compound, symmetry, functional, result
Na2Mo6O17, Immm, r2SCAN, V/N 12.4 A^3/atom
BaBiO2I, C2/m, r2SCAN+rVV10, E_form -2.04 eV atom⁻¹
ZrMoPd6, P63/mmc, r2SCAN, net magnetic moment μ 0.29 μ_B/atom
PbFCl-type LaSeF, P4/nmm, r2SCAN, density ρ 6.35 g/cc; energy relative to competing phases 8 meV/atom; cohesive energy 5.78 eV atom⁻¹
Gd2HfOs6, R-3m, r2SCAN, V/N 17.6 A^3/atom
Lu2ZrO5, C2/m, r2SCAN, calculated bandgap energy 3.40 eV
Hg3Se2Cl2, I213, HSE06+D3, E_form -0.57 eV atom⁻¹
TlW2O5N, Ima2, r2SCAN, density ρ 7.91 g/cc; energy relative to competing phases 49 meV/atom; cohesive energy 5.89 eV atom⁻¹
Mg2I2O9, P1, r2SCAN, E_form -0.99 eV atom⁻¹
Y2In3Pb3, Pmmm, r2SCAN, calculated bandgap energy 0.00 eV
YCo, Pm-3m, r2SCAN, V/N 19.5 A^3/atom
K2Hg2PtCl8, C2/m, r2SCAN+rVV10, E_form -1.27 eV atom⁻¹